Computed values

| Crystal | System | Method | Remark | Result |
|---|---|---|---|---|
| Ga interstitial at the a-SiO₂/a-InGaZnO₄ interface, structural model 2 | depth 0.9 Å in amorphous InGaZnO₄ measured from interface 2, bonds to 5 O in the +3 charge state and to 3 O and 1 Si in the +1 state | HSE | one site in one model; includes a wider rearrangement of the stack; not converged with the cell's size; an unsure charge correction; its depth differs with its charge; this method missed its lab check | effective correlation energy U (charge +2) -3.72 eV |
| Ta/InP(110) (single adatom, bare surface) | - | r2SCAN+rVV10 | a lower site may have been missed | distance to the nearest P atom (at the easiest hop's saddle) 2.23 Å; height above the clean surface's outermost atom (at the easiest hop's saddle) 0.25 Å; Bader charge (at the easiest hop's saddle) 0.69 e; magnitude of its Hirshfeld spin moment (at the easiest hop's saddle) 0.83 μB |
| bixbyite indium sesquioxide | Ti-N pair (Ti_{In}–N_{O}), charge +3, spin 1/2, on the In site with 6 O at a mean 2.19 Å, about C1 symmetry, nucleus: In with 5 O at 2.10 to 2.16 Å, 3.53 Å from the atom with the most spin | HSE | the isotropic part lacks core polarization | principal ¹¹⁵In hyperfine value (smallest in size) 2.21 MHz; principal ¹¹⁵In hyperfine value (middle in size) 2.69 MHz; principal ¹¹⁵In hyperfine value (largest in size) 9.28 MHz |
| MgO(100), clean surface | band of the antisymmetric deformation of CH3 bonded to Si (mixed with the antisymmetric deformation of CH3 bonded to N; 3 modes per cell) at the reacting site after the step SiMe3(NMe2) → SiMe3* + NMe2*, 1.4 nm² supercell | r2SCAN+rVV10 | the product may have lower forms | share of the named motion in the band 72 % |